Calculated properties

B3LYP-D4/C-PCM gives the second transition state in the aqueous oxidation of the Ge-Ge bond of Ge(GeH3)2(OH)-GeH3 (a cluster model of germanium) by H2O2 with NH3 (3 further explicit waters, etchant at 1 mol/L, its parts already together, multistep oxidation; at this point: Ge-O forms, Ge-Ge breaks, O-O breaks and H transfer) a Ge–Ge(leaving group) distance of 2.621 Å and an imaginary frequency magnitude of 452 cm⁻¹.

r2SCAN with HSE06 band edges gives aluminum-site lead in rhombohedral aluminum fluoride (remark: this method missed its lab check on levels) a 0–0 transition energy for electron capture starting from charge state 0 of 5.41 eV, a structural relaxation energy after a defect of charge 0 captures an electron of 1.62 eV, a mean phonon energy E_ph for capture of an electron by the 0 charge state of 73 meV, a classical nonradiative multiphonon (NMP) barrier for electron capture in charge state 0 of 2.23 eV and an emission linewidth at 300 K for electron capture by the 0 charge state of 0.86 eV.

ωB97X-D3(BJ) gives the reactant complex of the gas-phase ligand exchange MoCp2Cl2 + Al(CH3)3 → Mo(CH3)Cp2Cl + Al(CH3)2Cl (singlet) (remark: spin-contaminated) a r_Al–Cl (bond formed during the reaction) of 2.39 Å and an Al–Cl Mayer BO (bond made in the reaction) of 0.50.

PBE0-D3(BJ)/SMD//B3LYP-D4 gives the aqueous cleavage of the Al-P bond of AlCl2(H2O)-PH2 (a cluster model of AlP) by HCl (3 further explicit waters, etchant at 1 mol/L, its parts already together, a path on which the metal first binds the new group) (remark: this method missed its lab check; the change with temperature is unreliable; the metal has fewer neighbors than in many solids, so may react far more easily than its film; the metal may hold too few waters; ωB97M-V's barriers on metals are below measured ones) a decadic logarithm of the Eyring–Polanyi rate per bond in s⁻¹ at 80 °C with the pre-formed etchant complex at 1 mol dm⁻³ of 5.2.

r2SCAN on r2SCAN+rVV10 geometries predicts that a Cl atom (bonded to Mo, and to 2 Mo of the surface) of intact adsorbed MoOCl4 on Mo(110)-(2×1)-O (θ = 1/2, 3-fold hollow sites) (coverage 0.89 × 10¹⁴ cm⁻²) (remark: partly dissociated, with a bond stretched by over 18%; at best metastable, as a reacted form is lower) has an initial-state Bader charge of Cl (no core hole) of -0.56 e, a Q_Bader of Cl (final state, incl. core-hole charge) of -0.04 e and a Bader electrons gained by the adsorbate upon core-hole creation (overestimates the charge transfer) of 0.59.

RPBE at r2SCAN's lattice gives a defect pair of yttrium-site germanium and a hydrogen interstitial defect in cubic yttrium oxide (Ia-3) (q = +2, point group C1) a d(H–O) at the defect of 0.995 Å and a H···A distance (A = nearest acceptor faced by the defect H, here O) of 1.768 Å.

HSE06 predicts that Ag on Ti's site in rutile TiO2 (P42/mnm) (charge 0, spin 1/2, about D2h symmetry, nucleus: Ag with 6 O at 2.00 to 2.09 Å, part of the defect and with the most spin) (remark: transition-metal guests' couplings missed their lab check; this charge is never the stable one; the orbital term is left out, and may be large) has a silver-107 anisotropic hyperfine interaction parameter b (with A∥ = a + 2b) of -27.5 MHz.

PBEsol gives randomly placed Nb atoms on Ir sites in Ir (Fm-3m) (12.0 per 100 lattice sites) a typical nearest-neighbour Nb–Nb separation of 2.91 Å, a typical interatomic distance from niobium to the closest iridium atom of 2.66 Å and a typical nearest-neighbour Ir–Ir separation of 2.69 Å.

DD-PBE0 on HSE06 geometries predicts that a defect pair of boron-site magnesium and boron-site magnesium in c-boron nitride (charge 0, spin 1, about C2v symmetry, nucleus: N with 4 B at 1.54 to 1.58 Å, 2.38 Å from the atom with the most spin, mean of 4 alike) (remark: probably depends on the cell's size) has an isotropic part of the nitrogen-14 hyperfine tensor of 1.73 MHz, a ¹⁴N anisotropic hyperfine constant b (A∥ = a + 2b) of 1.24 MHz, a ¹⁴N NQCC of 0.41 MHz and a N↑ − N↓ in the atom's Voronoi cell of 0.038 electrons.

r2SCAN-D4/SMD//B3LYP-D4 with 12 explicit outer waters gives the aqueous half-reaction [NiCl4(H2O)2]⁻ + e⁻ ⇌ [NiCl4(H2O)2]²⁻ (remark: the method's mean absolute error on like measurements is 0.30 V; a species may have a lower form) a standard reduction potential on the SHE scale of 1.64 V.

RPBE//rev-vdW-DF2 gives the reaction SiH3Cl* → SiH3* + Cl* on Ni/Si-terminated NiSi(111) precovered with 1.9 (EtCp) per nm² (1.54 nm² cell) (remark: an adsorbed state may be short-lived; the reactant is unbound in this method, so this means little) an activation energy from the adsorbed reactant of 0.16 eV.

HSE06 predicts that an O atom (bonded to 3 Al at 1.77 to 1.92 Å; 3.2 Å from the defect's centre; 3.2 Å into the amorphous Al2O3 from the interface) at an O vacancy with added H (charge +1; 0.9 Å into the amorphous Al2O3 from the interface) in a stack of β-Ga2O3(-201) capped with amorphous Al2O3 (remark: one small model of the interface; the glass has partly ordered) has an IAO-derived net atomic charge q(O) in the ground state of -0.88 e.

HISS gives a Ge dangling bond (backed by two Ge and one O) near the interface of HfO2 on Ge(001) (0.4 Å into the Ge from interface 2, the lower (001) face of Ge against HfO2, total charge 0, reaction: Ge-H → bare Ge + H in a nearby bond) (remark: one path at one site in one model; more than one step, with one saddle converged; not checked against measurements) an activation barrier in the forward direction of 1.95 eV and an E_TS − E_FS of 0.54 eV.

RPBE at r2SCAN's lattice gives a defect pair of a carbon self-interstitial and a carbon self-interstitial in 4H-silicon carbide (4H polytype, charge +1, Cs symmetry, local vibrational mode: the 2nd highest of 4, shared by the defect's C and C) a harmonic wavenumber ν̃ of 1309 cm⁻¹.

rev-vdW-DF2 gives the reaction Al(CH3)3* → Al(CH3)2* + CH3* on Al-terminated γ-TiAl(110) precovered with 6.6 I per nm² (cell cross-section 1.37 nm^2) (remark: this method missed its lab check on clean surfaces' barriers; the saddle has no imaginary mode on a rigid slab; the surface itself rearranges; the layer rearranges into a higher form than its reference, and a lower one may exist; may include a further rebuilding of the surface; getting through the layer probably has a higher barrier; it binds differently on the clean surface) a transition-state energy relative to that on the clean surface, both referenced to the gas phase of 2.13 eV.

PBEsol on rescaled r2SCAN geometries gives Ta2Si (I4/mcm) (remark: not checked against measurements) a bulk ballistic G/A along [110] (T = 300 K) of 0.389 ×10¹⁵ S/m².